| formula | space group | case | theory | remark | result |
|---|---|---|---|---|---|
| Ba$_3$Re$_2$O$_9$ | C2 | - | HSE | the crystal is unstable | energy released on CO$_2$ uptake 2.01 eV per molecule |
| pseudowollastonite-type barium germanate | - | - | HSE | - | energy released on CO$_2$ uptake 1.32 eV per molecule |
| Li$_{36}$Ni$_9$Ge$_2$O$_{31}$ | C2 | species: CO2 H2O | r²SCAN+U | - | energy released on CO$_2$ uptake 2.31 eV per molecule; first-step CO$_2$ uptake by mass 15.5 %; energy released on H$_2$O uptake 1.42 eV per molecule; first-step H$_2$O uptake by mass 6.3 % |